Computed values

RPBE + defect scattering theory predicts that Zr on a lattice site in Ta (Im-3m) (remark: spin-orbit coupling would change it) has a dρ_0/dc (c → 0) of 0.966 μΩ cm per at.%.